First-principles data

tetragonal TeO2(110)/orthorhombic YF3(101)
functional: r²SCAN+rVV10
work of interfacial separation: 0.50 J/m2
shortest interatomic distance across the interface: 2.28 Å
interface dipole (ID): -0.50 eV